| Crystal | Symmetry | Method | Remark | Result | measured |
|---|---|---|---|---|---|
| AgCd2S4Tl | I-42m, No. 121 | r²SCAN | - | elastic stiffness constant C44 21.55 GPa; νH 0.384; longitudinal acoustic velocity (polycrystalline average) 3.772 km/s; polycrystalline transverse sound velocity 1.639 km/s; Debye characteristic temperature from elastic data 187.3 K | - |
| tetragonal GeS2 | I-42d, No. 122 | MACE-MPA-0 (machine-learned potential) | - | elastic stiffness constant C44 21.30 GPa; νH 0.232; longitudinal acoustic velocity (polycrystalline average) 3.747 km/s; polycrystalline transverse sound velocity 2.213 km/s; Debye characteristic temperature from elastic data 248.5 K | GeS2 (amorphous): Debye temperature = 170 K (low-temperature limit) |
| Co2Ga5Hf | I4/mmm, No. 139 | MACE-MPA-0 (machine-learned potential) | - | elastic stiffness constant C44 62.95 GPa; νH 0.294; longitudinal acoustic velocity (polycrystalline average) 4.684 km/s; polycrystalline transverse sound velocity 2.530 km/s; Debye characteristic temperature from elastic data 343.6 K | - |
| CoGaPtTi | I-4m2, No. 119 | PET-OMat-S (machine-learned potential) | - | elastic stiffness constant C44 77.70 GPa; νH 0.344 | - |
| BN4Zr5 | I4/m, No. 87 | PET-MAD-S 1.6 (machine-learned potential) | - | elastic stiffness constant C44 126.5 GPa; maximum zone-centre vibrational frequency of the computational cell 603.2 1/cm; νH 0.219; longitudinal acoustic velocity (polycrystalline average) 7.855 km/s; polycrystalline transverse sound velocity 4.711 km/s; Debye characteristic temperature from elastic data 666.3 K | - |
| CGe3Si2 | I-4m2, No. 119 | MACE-MPA-0 (machine-learned potential) | - | elastic stiffness constant C44 61.13 GPa; νH 0.324; Vickers hardness (empirical model) 5.960 GPa; longitudinal acoustic velocity (polycrystalline average) 5.845 km/s; polycrystalline transverse sound velocity 2.982 km/s; Debye characteristic temperature from elastic data 380.7 K | - |
| α-O3W | P4/nmm, No. 129 | LDA | - | elastic stiffness constant C44 63.29 GPa; νH 0.288; longitudinal acoustic velocity (polycrystalline average) 7.040 km/s; polycrystalline transverse sound velocity 3.843 km/s; Debye characteristic temperature from elastic data 534.4 K | O3W (phase not stated): Debye temperature = 380 K (1 to 55 K, calorimetric, heat capacity) |
| Al4PtRh3 | P4/mmm, No. 123 | PET-MAD-S 1.6 (machine-learned potential) | doubtful: it relaxed to a cell whose proportions differ from the given one's by over 8% | elastic stiffness constant C44 109.4 GPa; νH 0.310; longitudinal acoustic velocity (polycrystalline average) 5.396 km/s; polycrystalline transverse sound velocity 2.831 km/s; Debye characteristic temperature from elastic data 395.4 K | - |
| GeTaW | P-62m, No. 189 | PET-OMat-S (machine-learned potential) | - | elastic stiffness constant C44 113.8 GPa; maximum zone-centre vibrational frequency of the computational cell 297.6 1/cm; νH 0.309; longitudinal acoustic velocity (polycrystalline average) 4.852 km/s; polycrystalline transverse sound velocity 2.551 km/s; Debye characteristic temperature from elastic data 335.5 K | - |
| AsBiK2Mg2 | P4mm, No. 99 | r²SCAN | - | elastic stiffness constant C44 12.34 GPa; νH 0.227; longitudinal acoustic velocity (polycrystalline average) 3.577 km/s; polycrystalline transverse sound velocity 2.126 km/s; Debye characteristic temperature from elastic data 225.3 K | - |
| Co3Fe2Ge | P-3m1, No. 164 | PET-OMat-S (machine-learned potential) | - | elastic stiffness constant C44 61.48 GPa; νH 0.313; longitudinal acoustic velocity (polycrystalline average) 5.545 km/s; polycrystalline transverse sound velocity 2.891 km/s; Debye characteristic temperature from elastic data 424.6 K | - |
| Au2Ni3Zn3 | P-4m2, No. 115 | PET-OMat-S (machine-learned potential) | - | elastic stiffness constant C44 50.17 GPa; νH 0.373 | - |
| Ta2WO6 | P42/mnm | PET-OMat-S (machine-learned potential) | doubtful: it relaxed to a cell whose proportions differ from the given one's by over 8% | elastic stiffness constant C44 69.80 GPa; νH 0.361 | - |
| Cu3Sr | R-3m, No. 166 | PET-MAD-S 1.6 (machine-learned potential) | - | elastic stiffness constant C44 11.85 GPa; νH 0.305 | - |
| Ga3RhSn2Y3 | P-62m, No. 189 | PET-MAD-S 1.6 (machine-learned potential) | - | elastic stiffness constant C44 57.44 GPa; νH 0.238; longitudinal acoustic velocity (polycrystalline average) 4.310 km/s; polycrystalline transverse sound velocity 2.527 km/s; Debye characteristic temperature from elastic data 299.0 K | - |
| AuGaSc | P6_3/mmc, No. 194 | PET-OMat-S (machine-learned potential) | - | elastic stiffness constant C44 34.27 GPa; νH 0.303; longitudinal acoustic velocity (polycrystalline average) 4.141 km/s; polycrystalline transverse sound velocity 2.201 km/s; Debye characteristic temperature from elastic data 276.8 K | - |
| Ba2CuO7Si2 | P-42_1m, No. 113 | MACE-MPA-0 (machine-learned potential) | - | elastic stiffness constant C44 31.85 GPa; νH 0.300; longitudinal acoustic velocity (polycrystalline average) 5.328 km/s; polycrystalline transverse sound velocity 2.847 km/s; Debye characteristic temperature from elastic data 376.9 K | - |
| Bi3In4S8Sb | R-3m, No. 166 | MACE-MPA-0 (machine-learned potential) | - | elastic stiffness constant C44 8.13 GPa; maximum zone-centre vibrational frequency of the computational cell 314.9 1/cm; νH 0.371; longitudinal acoustic velocity (polycrystalline average) 4.005 km/s; polycrystalline transverse sound velocity 1.812 km/s; Debye characteristic temperature from elastic data 205.6 K | - |
| GaMg2Y3 | C2/m, No. 12 | SevenNet-l3i5 (machine-learned potential) | - | elastic stiffness constant C44 14.83 GPa; νH 0.335; longitudinal acoustic velocity (polycrystalline average) 4.143 km/s; polycrystalline transverse sound velocity 2.063 km/s; Debye characteristic temperature from elastic data 234.2 K | - |
| IrNi3Sc2 | R-3m, No. 166 | PET-OMat-S (machine-learned potential) | - | elastic stiffness constant C44 64.46 GPa; νH 0.317; longitudinal acoustic velocity (polycrystalline average) 5.255 km/s; polycrystalline transverse sound velocity 2.720 km/s; Debye characteristic temperature from elastic data 372.2 K | - |
| Pb2S3SeSn2 | R-3m, No. 166 | SevenNet-0 (machine-learned potential) | - | elastic stiffness constant C44 27.39 GPa; νH 0.389; longitudinal acoustic velocity (polycrystalline average) 3.195 km/s; polycrystalline transverse sound velocity 1.362 km/s; Debye characteristic temperature from elastic data 153.2 K | - |
| Au3NaTe4Ti | P-43m, No. 215 | PBEsol | - | elastic stiffness constant C44 3.01 GPa; νH 0.442 | - |
| VNi2Si3 | P-4m2 | PET-OMat-S (machine-learned potential) | - | elastic stiffness constant C44 71.97 GPa; νH 0.318 | - |
| FeNiPt2 | I-4m2, No. 119 | PET-OMat-S (machine-learned potential) | - | elastic stiffness constant C44 120.0 GPa; νH 0.304; longitudinal acoustic velocity (polycrystalline average) 4.548 km/s; polycrystalline transverse sound velocity 2.416 km/s; Debye characteristic temperature from elastic data 339.8 K | - |
| AsCNbZr | P-3m1, No. 164 | PET-OMat-S (machine-learned potential) | - | elastic stiffness constant C44 144.4 GPa; νH 0.246; longitudinal acoustic velocity (polycrystalline average) 6.689 km/s; polycrystalline transverse sound velocity 3.881 km/s; Debye characteristic temperature from elastic data 514.6 K | - |
| Ge2Nb3 | P4/mbm, No. 127 | PET-OMat-S (machine-learned potential) | - | elastic stiffness constant C44 97.21 GPa; νH 0.339; longitudinal acoustic velocity (polycrystalline average) 5.578 km/s; polycrystalline transverse sound velocity 2.751 km/s; Debye characteristic temperature from elastic data 357.5 K | - |
| Pt2NiCu3 | I41/amd | EAM (force field) | - | elastic stiffness constant C44 84.59 GPa; νH 0.363; longitudinal acoustic velocity (polycrystalline average) 4.112 km/s; polycrystalline transverse sound velocity 1.906 km/s; Debye characteristic temperature from elastic data 278.9 K | - |
| Fe6SiSn2 | P-62m, No. 189 | PET-OMat-S (machine-learned potential) | - | elastic stiffness constant C44 34.97 GPa; maximum zone-centre vibrational frequency of the computational cell 413.1 1/cm; νH 0.383; longitudinal acoustic velocity (polycrystalline average) 4.355 km/s; polycrystalline transverse sound velocity 1.894 km/s; Debye characteristic temperature from elastic data 263.2 K | - |
| AgNiTi4 | P4/mmm, No. 123 | EAM (force field) | - | elastic stiffness constant C44 61.76 GPa; νH 0.352; longitudinal acoustic velocity (polycrystalline average) 5.025 km/s; polycrystalline transverse sound velocity 2.400 km/s; Debye characteristic temperature from elastic data 314.7 K | - |
| Cu4Pd5W | P4/mmm, No. 123 | EAM (force field) | doubtful: it relaxed to a cell whose proportions differ from the given one's by over 8% | elastic stiffness constant C44 70.12 GPa; νH 0.378; longitudinal acoustic velocity (polycrystalline average) 4.263 km/s; polycrystalline transverse sound velocity 1.888 km/s; Debye characteristic temperature from elastic data 262.4 K | - |
| Al5Mn | P-62m, No. 189 | PBEsol | - | elastic stiffness constant C44 64.70 GPa; νH 0.277; longitudinal acoustic velocity (polycrystalline average) 7.412 km/s; polycrystalline transverse sound velocity 4.115 km/s; Debye characteristic temperature from elastic data 564.6 K | - |
| AlBaSnZn2 | I4mm, No. 107 | PET-MAD-S 1.6 (machine-learned potential) | - | elastic stiffness constant C44 4.60 GPa; νH 0.367; longitudinal acoustic velocity (polycrystalline average) 3.350 km/s; polycrystalline transverse sound velocity 1.537 km/s; Debye characteristic temperature from elastic data 178.8 K | - |